Simulation summary

Q: What does HSE06+D3(BJ) give for a neutral native Ga interstitial (Ga$_\text{i}$) in ordered In$_{0.125}$Ga$_{0.875}$Se$_{0.625}$S$_{0.375}$ (P3m1, no. 156) (48-atom cell) (remark: doubtful)?
A: The calculated widest gap near the Fermi level is 1.662 eV.

Task: estimate the PBEsol result for Au1 Bi1 Te1 (P2$_1$3, no. 198).
Answer: bulk modulus 72 GPa